## B-doped wurtzite GaN with B on 2.08% of cation sites, zero external stress, random alloy modelled by one Ga47BN48 SQS
DFT-HSE06 results
remark: not checked against measurements
piezoelectric coupling coefficient kt^2: 1.5 %

## a-In–Ga–Zn–O with cation ratio In:Ga:Zn = 2:2:1, O atom (bonded to 1 In and 2 Zn; 2.84 Å from the defect) at interstitial H (charge -1; as H on metal; nearest metals In at 1.8 Å, In at 2.1 Å, Ga at 3.3 Å, Zn at 3.4 Å and In at 3.6 Å)
DFT-r2SCAN results
remark: not checked against measurements; a learned potential made the glass; usually not the lowest form at this charge; without the cell's charged background, about 0.2 eV higher per unit of positive charge; with the core hole its sign may differ
initial-state O 1s core-level binding energy shift relative to the O average in the defect-free film: -0.68 eV
defect-induced initial-state shift in the O 1s binding energy of the same atom: -0.07 eV

## aqueous reaction Si(OH)F2-CH3 + H2O (Si–C cleavage, low-k organosilicate cluster model), +3 explicit H2O, pure H2O, associative
ωB97M-V/C-PCM//B3LYP-D4 results
remark: this method missed its lab check; the change with temperature is unreliable
log₁₀(k_TST/s⁻¹) per bond (pure H₂O, 80 °C): -14.3
log₁₀(k_TST/s⁻¹) per bond (pure H₂O, 160 °C): -10.8

## HfO2⁺ → HfO⁺ + O (gas phase)
ωB97M-V//ωB97X-D3(BJ) results
remark: not checked against measurements
D(0 K): 4.26 eV

## P at the Σ5 (310)[001] symmetric tilt grain boundary in fcc Rh, interstitial, 4.38 solute atoms per nm²
DFT-r2SCAN results
remark: the solute changed the boundary's structure
minimum P-Rh internuclear distance: 2.23 Å
phosphorus solute charge by Bader partitioning: 0.12 e
GB expansion along the plane normal, referenced to the clean GB: 0.38 Å

## baddeleyite-type hafnia, Nb_Hf center, charge -1, spin 1, about C1 symmetry, nucleus: O with 2 Hf at 1.99 to 2.07 Å and 1 Nb at 2.13 Å, 2.13 Å from the atom with the most spin
r2SCAN on HSE06 geometries results
remark: in a test radical the isotropic part was over 25% off the all-electron value
a_iso(¹⁷O): -0.86 MHz
uniaxial hyperfine constant b of the oxygen-17 nucleus (A∥ = a + 2b): -1.64 MHz

## free-standing (010) slab of polar orthorhombic (Pca21) ZrO2 with 8 cation layers, polar axis: c, adsorbed H2O: 2 per face, cell area: 27 Å²
r2SCAN+rVV10 results
remark: not checked against measurements
polar displacement at the film centre normalised to bulk, projected on the bulk polarisation direction: 105 %
magnitude of the lateral cation–anion polar displacement at the film's mid-thickness: 0.305 Å
size of the out-of-plane polar shift between the cation and anion sublattices in the middle of the film: 0.000 Å

## TaCl3(OH)⁺ → TaCl2(OH)⁺ + Cl (gas phase)
ωB97M-V//ωB97X-D3(BJ) results
remark: not checked against measurements
D(0 K): 4.68 eV

## rutile TiO2 with 6 Ge for Ti in 8 formula units, one quasi-random cell, stress-free, space group Imm2, the ideal rutile cell's axes a ≤ b
PBEsol on r2SCAN+rVV10 geometries results
remark: not checked against measurements
mean Born effective charge Z*aa of Ti: 5.81 e
average Born effective charge of Ti along the b axis: 5.81 e
Born effective charge along c averaged over all Ti ions: 6.32 e
mean Born effective charge Z*aa of Ge: 4.27 e
average Born effective charge of Ge along the b axis: 4.27 e
Born effective charge along c averaged over all Ge ions: 4.74 e

## Σ39 (752)[-111] symmetric tilt grain boundary in bcc Ta
DFT-PBEsol results
remark: not checked against measurements
ideal work of separation: 4.32 J/m2

## gas-phase reaction Mg(OtBu)2 + NH3 → Mg(NH2)(OtBu) + tBuOH
ωB97M(2)//PBE0-D3(BJ) results
remark: not checked against measurements; the saddle lies below the separated products; the reactants first form a complex; the barrier from the reactants' complex may be much higher
single-step enthalpy barrier at 298 K from separated reactants: -36.2 kJ mol⁻¹

## gaseous Co(NH2)(chd)⁺, quartet, cation of: amido(1,3-cyclohexadiene)cobalt
ωB97X-D3(BJ) results
remark: a ground state's spin is unsure
zero point energy (ZPE): 4.082 eV

## the gas-phase dissociative electron attachment e⁻ + TaCl4(NC4H8) → TaCl4⁻ + NC4H8, ligand: pyrrolidino
B2GP-PLYP-D3(BJ)//ωB97X-D3(BJ) results
remark: not checked against measurements; a ground state's spin is unsure
Eth (thermochemical, 0 K): 1.86 eV

## bare Ru(0001), reaction OMe* → H2C=O* + H* (ligand's decomposition on a metal; following MeOH → OMe* + H), 1.01 nm² cell
RPBE//r2SCAN+rVV10 results
ΔE‡: 0.82 eV
reverse barrier height Eb,rev: 0.66 eV

## amorphous Al2O3 with 7.2 OH per nm², surface O atom (bonded to H and Al, and to Si of the adsorbate; donating an H bond to Cl; 0.4 Å below the adsorbate-free surface's top heavy atom) beside reacted Si(nPr)Cl3 (split into C3H7Cl2Si (on O) and Cl (with no bond to the surface)), coverage 0.90 per nm²
PBEsol ΔSCF on r2SCAN+rVV10 geometries results
remark: its lab check passed, but had no case like this; one small patch, and a learned potential made the glass; the surface is metastable, as it has a lower form; other products may be lower
O 1s XPS binding energy referred to the vacuum level of the surface before adsorption and calibrated to a single measured peak: 538.02 eV
O 1s chemical shift referenced to the substrate's own O 1s line: 1.98 eV

## OH adsorbed on GaN(0001), with OH on three in four of the top Ga atoms and H2O on the rest, intact molecule, surface coverage 0.95 nm^-2
r2SCAN+rVV10 results
remark: not checked against measurements; a self-trapped state could be lower; the gap nearly closes, so it's sensitive to the cell and method; the slab has an unscreened polarization field; the surface is metastable, as it has a lower form; at best metastable, as a reacted form is lower in r2SCAN+rVV10; a bond of the surface opens
ΔE_ads (negative means binding): -0.68 eV